Computed values

compound, space group, case, functional, remark, formation energy [eV per atom]
FeCoPt₃PdNi₂, "Pmm2, no. 25", (1+1) SL, DFT-PBE, -, -0.10
TaTiNb₂C₂, "P3m1, no. 156", (1+1) SL, RPBE, doubtful: it includes the strain energy of another functional's geometry, -0.59
Janus SnSSe, P3m1, -, PBE+D3(BJ), -, -0.45
CoNiSi₂Ge₂, "P4/mmm, no. 123", (2+2) SL, DFT-PBE, -, -0.28
PdRuFe₄, "Cmme, no. 67", (2+2) SL, DFT-PBE, doubtful, 0.11
HfZrNbNiSi4, Pm, 1 + 1 superlattice, PET-OMat-S (machine-learned potential), -, -0.55
Hf₃O, "P6₃22, no. 182", -, revTPSS, doubtful: it includes the strain energy of another functional's geometry, -1.43
Ga₃As₂Bi, "I-4m2, no. 119", -, MACE-MPA-0 (machine-learned potential), -, -0.20